Calculated properties

## CsHgTl4 in P-6m2
r²SCAN results
magnetic moment: 0.00 μB per atom

## S₂Sc₃Se₂ in C2/m
r²SCAN+rVV10 results
formation enthalpy: -2.10 eV/atom

## Be₃Co₂ in Cmcm
r²SCAN results
formation enthalpy: -0.16 eV/atom

## MgSe₃Zn₂ in Cc
HSE06, on the structure from r²SCANh results
HSE06 electronic dielectric constant: 5.37

## silver orthosilicate (Ag₄SiO₄) in P4₂/n, (110) surface plane
r²SCAN results
E_surf: 0.66 J/m²

## Ca₃Cr₂LaO₁₂Ti₂ in P1
r²SCAN+U results
bulk modulus B0: 190 GPa

## ZnInGaO4 in R3m
r²SCAN+rVV10 results
shear modulus: 63 GPa
modulus of elasticity: 169 GPa

## GeMn₂ in P6₃/mmc
r²SCAN results
TDDFT absorption depth at 30.4 nm: 31.3 nm
TDDFT absorption depth at 58.4 nm: 16.9 nm
30.4 nm reflectivity calculated with time-dependent DFT: 0.22 %
58.4 nm reflectivity calculated with time-dependent DFT: 8.4 %

## CaSb₂Sn₂ (011) surface in Cmcm
r²SCAN+rVV10 results
E_surf: 0.50 J/m²

## chalcopyrite-type ZGP
strained cells' levels (r²SCAN, without spin-orbit coupling) results
electron deformation potential: 2.8 eV

## palmierite-type barium orthovanadate
a photodiode's simulation (drift-diffusion, with HSE06's gap and AMSET on r²SCAN's bands) results
remark: for evenly absorbed light, since the calculation absorbs none
photodetector bandwidth: 0.08 GHz
saturation current density J_sat: 46.4 A/cm²

## LiBa2Zn in R3m
rev-vdW-DF2 results
crystal density: 3.62 g/cm³
formation energy ΔEcp relative to the most competing phases: 52 meV per atom
DOS at the Fermi level: 0.93 per eV per atom

## As₄BeMgSn₂ in I4̄
r²SCAN's bands fitted to HSE06's (with spin-orbit coupling) results
energy gap Eg of the band structure used, at the HSE06+SOC level: 1.20 eV

## As₃La₄S in Cmmm
r²SCAN+rVV10 results
mean atomic volume: 28.4 A^3/atom

## AlVO3 in R-3
r²SCAN+U results
calculated band gap Eg: 1.38 eV

## MnO₆Pt₃ in Cmmm
r²SCAN+U results
shear modulus: 77 GPa
modulus of elasticity: 206 GPa